First-principles data

optB88-vdW//rev-vdW-DF2 gives the reaction N2* → 2 N* on Mo(110) (remark: the same calculation in rev-vdW-DF2 missed its lab check) an activation energy from the adsorbed reactant of 0.56 eV and a transition-state energy relative to the gas-phase reactant of -0.94 eV.
rev-vdW-DF2 gives the reaction CH4* → CH3* + H* on Ru(10-15) (remark: this method missed its lab check) an activation energy from the adsorbed reactant of 0.50 eV and a transition-state energy relative to the gas-phase reactant of 0.20 eV.
RPBE//rev-vdW-DF2 predicts that the reaction CO2* → CO* + O* on Si-terminated CoSi2(111) (remark: the barrier may be too low, as DFT didn't follow the whole path) has an activation energy from the adsorbed reactant of 0.72 eV and a transition-state energy relative to the gas-phase reactant of 0.79 eV.
optB88-vdW//rev-vdW-DF2 gives SiH₂OC(CF₃)(CHC(CF₃)(O))* → hfac* + SiH₂* on Ir(211) (hfac: hexafluoroacetylacetonate) (remark: the same calculation in rev-vdW-DF2 missed its lab check; a pose with a barely broken bond is lower) an activation energy from the adsorbed reactant of 1.14 eV.
RPBE//rev-vdW-DF2 gives decomposition of adsorbed Rh(CH₂CHCH₂)₃ to adsorbed Rh(CH₂CHCH₂)₂ and adsorbed CH₂CHCH₂ on the Rh(111) surface (remark: it probably has a faster way to split; the saddle is mainly another motion than the bond's breaking; the reactant is unbound in this method, so this means little) an activation energy from the adsorbed reactant of 0.64 eV.
rev-vdW-DF2 predicts that the reaction Al(iPr-amd)Cl2* → Al(iPr-amd)Cl* + Cl* on Al/Ni-terminated NiAl(110) (iPr-amd: N,N'-diisopropylacetamidinate) (remark: this method missed its lab check) has an activation energy from the adsorbed reactant of 0.11 eV and a transition-state energy relative to the gas-phase reactant of -1.07 eV.
rev-vdW-DF2 predicts that the reaction CCHCHC* → CHCHC* + C* on Mo/Si-terminated tetragonal MoSi2(110) (remark: this method missed its lab check; the surface itself rearranges; a much lower path may exist) has an activation energy from the adsorbed reactant of 2.00 eV.